Calculated properties

N_Se–V_Se complex with both defects in the same Se plane of free-standing monolayer 2H-MoSe2 by rev-vdW-DF2 (remark: such values missed their lab check) → transition level above valence band (+1/0) -0.19 eV, transition level below conduction band (+1/0) 1.68 eV, transition level relative to the vacuum level (+1/0) -5.72 eV, transition level above valence band (0/-1) 0.61 eV, transition level below conduction band (0/-1) 0.88 eV, transition level relative to the vacuum level (0/-1) -4.92 eV
Hf1 O4 Si1 in No. 141, H_i-V_Hf pair, charge-state-specific ground-state geometry by HSE06 hybrid DFT (remark: not checked against measurements) → transition level above valence band (-1/-3) 1.91 eV, pressure coefficient of the transition level's height above the valence band (-1/-3) 14 meV/GPa, pressure coefficient of the transition level's depth below the conduction band (-1/-3) 10 meV/GPa